DFT results

compound	symmetry	system	method	result
Cd5ZnS3Se3	P3m1	neutral Se vacancy (site 2 of 3), 48-atom cell	PBE+D3(BJ)	computed largest eigenvalue gap in the neighborhood of the Fermi level 0.866 eV; computed occupied-unoccupied gap 0.866 eV
D019 Ti3Sn	P63/mmc	(0001) surface, 9.4 Å film	PW91	average DOS within approximately ±0.2 eV of the Fermi level 1.480 states/eV per atom